DFT results

| formula | space group | system | theory | remark | result |
|---|---|---|---|---|---|
| Si3C2Ge | P3m1, trigonal | - | DFT (PBE) | - | density of states N(E) averaged over approximately E_F ± 0.2 eV 0.245 states/eV per atom |
| Na2Ni2CS | P4mm | -1% biaxial strain in the (001) plane | DFT (PBEsol) | - | density of states N(E) averaged over approximately E_F ± 0.2 eV 0.465 states/eV per atom; energy relative to the unstrained structure 1.411 meV atom⁻¹; average of the two in-plane principal stresses (tension taken as positive) -1.216 GPa |
| NiW | P4/mmm, tetragonal | applied [100]–[001] shear of +3.6% | DFT (PBEsol) | - | density of states N(E) averaged over approximately E_F ± 0.2 eV 0.917 states/eV per atom; energy relative to the unstrained structure 8.903 meV atom⁻¹; shear stress 6.097 GPa |
| V3Sb2 | R-3m | +2% biaxial strain in the (0001) plane | r2SCAN meta-GGA | - | density of states N(E) averaged over approximately E_F ± 0.2 eV 0.848 states/eV per atom; energy relative to the unstrained structure 11.81 meV atom⁻¹; average of the two in-plane principal stresses (tension taken as positive) 5.032 GPa |
| ScB3N4 | Imm2 | at 3 GPa | DFT-LDA | - | density of states N(E) averaged over approximately E_F ± 0.2 eV 0.205 states/eV per atom |
| Pt3Al4 | C2/m, monoclinic | - | revPBE | - | density of states N(E) averaged over approximately E_F ± 0.2 eV 0.369 states/eV per atom |
| KScNb2O6 | Amm2, orthorhombic | - | PW91 | - | density of states N(E) averaged over approximately E_F ± 0.2 eV 0.327 states/eV per atom |
| Mn3Fe3Sn2 | P-6m2, hexagonal | +3% (0001) biaxial strain, out-of-plane dimension fixed | r2SCAN meta-GGA | doubtful: the cell may not be fully relaxed | density of states N(E) averaged over approximately E_F ± 0.2 eV 0.712 states/eV per atom; spin polarisation in the vicinity of the Fermi level -39.44 %; highest spin magnetic moment among all atomic sites 3.517 μ_B |
| SnSe | P63/mmc, hexagonal | - | DFT (PBEsol) | - | density of states N(E) averaged over approximately E_F ± 0.2 eV 0.212 states/eV per atom; average band velocity magnitude at E_F 6.420 10⁵ m/s |
| Heusler MnNi2Sn | Fm-3m | - | DFT (PBE) | - | density of states N(E) averaged over approximately E_F ± 0.2 eV 0.655 states/eV per atom; average band velocity magnitude at E_F 4.509 10⁵ m/s; spin polarisation in the vicinity of the Fermi level -27.31 %; highest spin magnetic moment among all atomic sites 3.566 μ_B |
| Sc2AlP3 | P-6m2 | at 5 GPa | r²SCAN+rVV10 | - | density of states N(E) averaged over approximately E_F ± 0.2 eV 0.159 states/eV per atom |
| Cu2NBr | P3m1, trigonal | - | DFT (PBE) | - | density of states N(E) averaged over approximately E_F ± 0.2 eV 1.023 states/eV per atom; average band velocity magnitude at E_F 2.102 10⁵ m/s; spin polarisation in the vicinity of the Fermi level -28.11 %; highest spin magnetic moment among all atomic sites 0.204 μ_B |
| BaCaNb2O6 | P4/mmm, tetragonal | at the lattice parameters of SrCaNb2O6 | DFT (PBEsol) | doubtful | density of states N(E) averaged over approximately E_F ± 0.2 eV 0.239 states/eV per atom |
| Ga2B2N3As | Pmm2, orthorhombic | - | DFT (PBE) | - | density of states N(E) averaged over approximately E_F ± 0.2 eV 0.152 states/eV per atom |
| HgPtBi | P4/nmm, tetragonal | pressurized to 1.5 GPa | DFT (PBE) | doubtful | density of states N(E) averaged over approximately E_F ± 0.2 eV 0.493 states/eV per atom |
| beta-Sn | I41/amd | - | DFT (PBEsol) | - | density of states N(E) averaged over approximately E_F ± 0.2 eV 0.471 states/eV per atom; average band velocity magnitude at E_F 12.85 10⁵ m/s; energy per atom referenced to the P63/mmc structure -44.25 meV atom⁻¹ |
| TaAsCl | - | two-dimensional structure, uniaxial strain ε_xx = +1.6%, x ∥ shortest lattice vector | AM05 | doubtful: the cells may differ in a second way, such as a distortion that only some of them made, so their differences needn't come from the stated change | density of states N(E) averaged over approximately E_F ± 0.2 eV 0.420 states/eV per atom |
| FeCrSiGe | P21, monoclinic | biaxial ε_∥ = +1%, (100) plane | DFT-LDA | - | density of states N(E) averaged over approximately E_F ± 0.2 eV 0.828 states/eV per atom; spin polarisation in the vicinity of the Fermi level -26.58 %; highest spin magnetic moment among all atomic sites 0.895 μ_B |
| Pb2CGe | R3m, rhombohedral | - | DFT (PBE) | - | density of states N(E) averaged over approximately E_F ± 0.2 eV 0.406 states/eV per atom; average band velocity magnitude at E_F 8.604 10⁵ m/s |
| AgCu2Sn | Pmm2, orthorhombic | - | DFT-LDA | doubtful | density of states N(E) averaged over approximately E_F ± 0.2 eV 0.276 states/eV per atom |
| Ta2Ti3CN4 | Cm, monoclinic | - | PBE+rVV10L | - | density of states N(E) averaged over approximately E_F ± 0.2 eV 0.585 states/eV per atom |
| Se | C2/m, monoclinic | - | PW91 | doubtful | density of states N(E) averaged over approximately E_F ± 0.2 eV 0.184 states/eV per atom |
| ε-Ti2N | - | - | revPBE | - | density of states N(E) averaged over approximately E_F ± 0.2 eV 0.511 states/eV per atom |
| WMo | Cmmm | +2.4% biaxial strain in the (100) plane | DFT (PBEsol) | - | density of states N(E) averaged over approximately E_F ± 0.2 eV 0.559 states/eV per atom; average band velocity magnitude at E_F 7.379 10⁵ m/s; energy relative to the unstrained structure 29.15 meV atom⁻¹; average of the two in-plane principal stresses (tension taken as positive) 12.39 GPa |